DFT results

formula, case, method, remark, ¹⁷O NMR quadrupolar coupling parameter C_Q [MHz]
amorphous InGaZnO4 cooled from the melt at 270 K/ps, "O atom (bonded to 3 In and 1 Ga at 1.89 to 2.27 Å), defect-free, quenched sample 5", LAK on r2SCAN geometries, "such values missed their lab check; a learned potential made the glass; the sign means little, as η is near 1", 1.89